First-principles data

a collision-limit estimate on CCSD(T)//PBE0-D3(BJ) gives the gas-phase reaction ZnEtCl → ZnCl + Et (remark: not checked against measurements) an upper bound on log10(k∞/s⁻¹) at 200 °C of -14.9, an upper bound on log10(k∞/s⁻¹) at 300 °C of -9.1 and an upper bound on log10(k∞/s⁻¹) at 400 °C of -4.9. r²SCAN-D4/SMD//B3LYP-D4 gives aqueous-phase F⁻-induced Si–O cleavage of the borosilicate glass model SiF3–OB(OH)2 (3 additional explicit H₂O, etchant at 1 mol L⁻¹, associative reaction path) (remark: this method missed its lab check) a Gibbs free energy of the reactant complex relative to the separated reactants at 25 °C of 5.3 kJ mol⁻¹, a G(first intermediate, adduct) − G(separated reactants) at 25 °C of -41.7 kJ mol⁻¹, a Gibbs free energy change ΔG on going from the separated reactants to the second TS (Si–O bond formation) at 25 °C of -21.4 kJ mol⁻¹, a relative Gibbs energy of the adduct INT2 (25 °C, separated reactants as zero) of -38.6 kJ mol⁻¹, a ΔG‡ of TS3 (step with 3 H transfers) with respect to the separated reactants at 25 °C of -16.3 kJ mol⁻¹ and a G(INT3, adduct) − G(separated reactants) at 25 °C of -27.6 kJ mol⁻¹. optB88-vdW//rev-vdW-DF2 predicts that the elementary step Si(CH3)2* + * → SiCH3* + CH3* on Ni(111) (remark: the same calculation in rev-vdW-DF2 missed its lab check) has an activation energy from the adsorbed reactant of 0.54 eV. rev-vdW-DF2//r²SCAN+rVV10 gives the reaction O(surface) + F2(g) → 2 F(surface) + 1/2 O2(g) on initially bare amorphous InGaZnO4, after replacing 1.7 O per nm² by 2 F each (1.16 nm² cell) (remark: not checked against measurements; one patch of a glass that a learned potential made) a ΔE_r averaged over coverage from 0 to this value of -4.75 eV.